{"formula": "thermal ALD of MoSi2 on Mo/Si-terminated tetragonal MoSi2(110) from MoH2Cp2, then SiH3Cl", "case": "doses: 10 Pa for 2 s then 100 Pa for 10 s, with 5 s purges", "xc": "a mean-field microkinetic model on optB88-vdW//rev-vdW-DF2 (worse than guessing on published processes)", "remark": "this model missed its lab check; the precursor already loosens a ligand as it lands; the model has no sink for the precursor's carbon, so any that stays limits growth; no growth of MoSi2, with solid C favoured; that may be false, as this functional puts deposition too far uphill", "net Mo deposition per ALD cycle at 300 °C [atoms/nm²]": 0.00, "net Si deposition per ALD cycle at 300 °C [atoms/nm²]": 0.00, "net Mo deposition per ALD cycle at 400 °C [atoms/nm²]": 0.00, "net Si deposition per ALD cycle at 400 °C [atoms/nm²]": 0.00}
{"formula": "three-pulse thermal ALD process for Mo5Si3 with MoO2Cl2 first, SiH4 second and H2 third on Si-terminated Mo5Si3(110)", "case": "doses: 10 Pa for 2 s then 100 Pa for 10 s then 100 Pa for 10 s, with 5 s purges", "xc": "a mean-field microkinetic model on RPBE//rev-vdW-DF2 (worse than guessing on published processes)", "remark": "this model missed its lab check; some by-products' volatility is assumed; saturation is unsure, as dense layers rebuild the surface; no growth of Mo5Si3, with solid SiO2 favoured; that may be false, as this functional puts deposition too far uphill", "net Mo deposition per ALD cycle at 200 °C [atoms/nm²]": 0.00, "net Si deposition per ALD cycle at 200 °C [atoms/nm²]": 0.00, "net Mo deposition per ALD cycle at 300 °C [atoms/nm²]": 0.00, "net Si deposition per ALD cycle at 300 °C [atoms/nm²]": 0.00, "net Mo deposition per ALD cycle at 400 °C [atoms/nm²]": 0.027, "net Si deposition per ALD cycle at 400 °C [atoms/nm²]": 0.055}
{"formula": "thermal ALD of Mo2N on Mo/N-terminated β-Mo2N(001) from Mo(N(CH3)2)4, then N2H4", "case": "doses: 10 Pa for 2 s then 100 Pa for 10 s, with 5 s purges", "xc": "a mean-field microkinetic model on rev-vdW-DF2 (worse than guessing on published processes)", "remark": "this model missed its lab check; the model lacks some of a nitride's states, so a lack of growth may be false; the model has no sink for the precursor's carbon, so any that stays limits growth; saturation is unsure, as dense layers rebuild the surface; self-limited growth, off the film's composition", "net Mo deposition per ALD cycle at 400 °C [atoms/nm²]": 1.4, "net N deposition per ALD cycle at 400 °C [atoms/nm²]": 1.4}